1. diamond cubic Si in Fd-3m, Pt on Si's site next to interstitial F, charge 0, spin 1/2, about Cs symmetry, nucleus: Si with 4 Si at 2.33 to 2.36 Å, 3.86 Å from the atom with the most spin, mean of 2 alike: DD-PBE0 on HSE06 geometries (remark: sensitive to the k-mesh; the isotropic part lacks core polarization) isotropic HFCC of ²⁹Si -21.5 MHz, anisotropic part b of the silicon-29 hyperfine interaction (where A∥ = a + 2b) -3.03 MHz